Calculated properties

the MoHfO4 (100) surface [Cmmm, orthorhombic] (13.4 Å slab) was studied in HSE06, where its highest spin magnetic moment among all atomic sites equals 1.272 Bohr magnetons. the Mn2PbCl6 (11-20) surface [P-31m, trigonal] (9.7 Å slab) was studied in PBEsol, where its highest spin magnetic moment among all atomic sites equals 4.419 Bohr magnetons.